RbSrNbSe4 [P2_1/m, monoclinic] by r²SCAN+rVV10 => conduction-band density-of-states effective mass 1.6 m₀, Nc at 300 K 5e+19 cm⁻³, spacing of the two lowest CBs 0.24 eV, valence-band hole effective mass 1.1 m₀, m*_DOS,h 3.2 m₀, effective density of states at the valence band edge at 300 K 1.4e+20 cm⁻³
KC3O5N4H [P-1, triclinic] by DFT (r2SCAN) => conduction-band density-of-states effective mass 13 m₀, Nc at 300 K 1.1e+21 cm⁻³, spacing of the two lowest CBs 0.01 eV, m*_DOS,h 21 m₀, effective density of states at the valence band edge at 300 K 2.4e+21 cm⁻³, energy separation ΔE to the next valence band 0.03 eV
TlV4O8 [Cm, monoclinic] by r²SCAN+U => conduction-band density-of-states effective mass 4.5 m₀, Nc at 300 K 2.4e+20 cm⁻³, separation between the lowest conduction band and the next one of the same spin 0.01 eV, separation between Ec↑ and Ec↓ 0.79 eV, valence-band hole effective mass 7.4 m₀, m*_DOS,h 8.0 m₀
V2SiO5 [Fddd, orthorhombic] by r²SCAN+U => conduction-band density-of-states effective mass 19 m₀, Nc at 300 K 2e+21 cm⁻³, separation between the lowest conduction band and the next one of the same spin 0.00 eV, valence-band hole effective mass 2.2 m₀, m*_DOS,h 2.1 m₀, effective density of states at the valence band edge at 300 K 7.5e+19 cm⁻³
RbSrCrF6 [Imma] by r²SCAN+U => conduction-band density-of-states effective mass 2.6 m₀, Nc at 300 K 1.1e+20 cm⁻³, separation between the lowest conduction band and the next one of the same spin 1.12 eV, separation between Ec↑ and Ec↓ 1.31 eV, m*_DOS,h 27 m₀, effective density of states at the valence band edge at 300 K 3.5e+21 cm⁻³
PrSc3S6 [P2_1/m, monoclinic] by DFT (r2SCAN) => conduction-band density-of-states effective mass 0.90 m₀, Nc at 300 K 2.1e+19 cm⁻³, spacing of the two lowest CBs 0.58 eV, valence-band hole effective mass 0.66 m₀, m*_DOS,h 0.81 m₀, effective density of states at the valence band edge at 300 K 1.8e+19 cm⁻³
CaHg3F8 [Pm-3m, cubic] by DFT (r2SCAN) => conduction-band density-of-states effective mass 0.42 m₀, Nc at 300 K 6.9e+18 cm⁻³, spacing of the two lowest CBs 3.29 eV, valence-band hole effective mass 9.8 m₀, m*_DOS,h 22 m₀, effective density of states at the valence band edge at 300 K 2.5e+21 cm⁻³
Sr2YBiO6 [P2_1/c, monoclinic] by DFT (r2SCAN) => conduction-band density-of-states effective mass 0.68 m₀, Nc at 300 K 1.4e+19 cm⁻³, spacing of the two lowest CBs 0.00 eV, valence-band hole effective mass 5.9 m₀, m*_DOS,h 12 m₀, effective density of states at the valence band edge at 300 K 1e+21 cm⁻³
C8H5NO5 [P2_1/c, monoclinic] by r²SCAN+rVV10 => conduction-band density-of-states effective mass 16 m₀, Nc at 300 K 1.5e+21 cm⁻³, spacing of the two lowest CBs 0.00 eV, valence-band hole effective mass 8.2 m₀, m*_DOS,h 11 m₀, effective density of states at the valence band edge at 300 K 9.2e+20 cm⁻³
VBO4 [P-1, triclinic] by DFT (r2SCAN) => conduction-band density-of-states effective mass 10 m₀, Nc at 300 K 8.4e+20 cm⁻³, spacing of the two lowest CBs 0.03 eV, valence-band hole effective mass 6.0 m₀, m*_DOS,h 5.3 m₀, effective density of states at the valence band edge at 300 K 3e+20 cm⁻³
LaNi2O4 [C2/c, monoclinic] by r²SCAN+U => conduction-band density-of-states effective mass 0.70 m₀, Nc at 300 K 1.5e+19 cm⁻³, separation between the lowest conduction band and the next one of the same spin 0.72 eV, separation between Ec↑ and Ec↓ 0.31 eV, valence-band hole effective mass 4.6 m₀, m*_DOS,h 3.8 m₀
Ba4FeTaO8 [Cmmm] by r²SCAN+U => conduction-band density-of-states effective mass 5.5 m₀, Nc at 300 K 3.2e+20 cm⁻³, separation between the lowest conduction band and the next one of the same spin 0.29 eV, valence-band hole effective mass 12 m₀, m*_DOS,h 12 m₀, effective density of states at the valence band edge at 300 K 1e+21 cm⁻³
LiY2AgS4 [P2/m] by DFT (r2SCAN) => conduction-band density-of-states effective mass 1.1 m₀, Nc at 300 K 2.9e+19 cm⁻³, spacing of the two lowest CBs 0.05 eV, valence-band hole effective mass 0.65 m₀, m*_DOS,h 0.87 m₀, effective density of states at the valence band edge at 300 K 2.1e+19 cm⁻³
Rb2WBr4F2 [C2/m] by r²SCAN+U+rVV10 => conduction-band density-of-states effective mass 12 m₀, Nc at 300 K 1e+21 cm⁻³, separation between the lowest conduction band and the next one of the same spin 0.99 eV, valence-band hole effective mass 5.3 m₀, m*_DOS,h 5.3 m₀, effective density of states at the valence band edge at 300 K 3.1e+20 cm⁻³
RbNaSe3 [Cmc21] by r²SCAN+rVV10 => conduction-band density-of-states effective mass 1.4 m₀, Nc at 300 K 4.2e+19 cm⁻³, spacing of the two lowest CBs 0.52 eV, valence-band hole effective mass 2.6 m₀, m*_DOS,h 4.7 m₀, effective density of states at the valence band edge at 300 K 2.5e+20 cm⁻³
GaIF [P-1, triclinic] by r²SCAN+rVV10 => conduction-band density-of-states effective mass 0.61 m₀, Nc at 300 K 1.2e+19 cm⁻³, spacing of the two lowest CBs 1.61 eV, valence-band hole effective mass 1.6 m₀, m*_DOS,h 2.4 m₀, effective density of states at the valence band edge at 300 K 9.6e+19 cm⁻³